Computed values

compound & space group & functional & result \\
\hline
Sc2Hf3Si3 & P63/mcm & DFT (r2SCAN) & cell volume per atom 18.4 Å³ per atom \\
Co8 Cr1 Mn7 S16 & P$\bar{4}$, #81 & DFT (r2SCAN) & highest magnetic moment on any atom 4.07 μB; saturation magnetic polarisation J$_{s}$ 0.28 T; energy of the lowest non-ferromagnetic order relative to the ferromagnetic state -250 meV per magnetic atom \\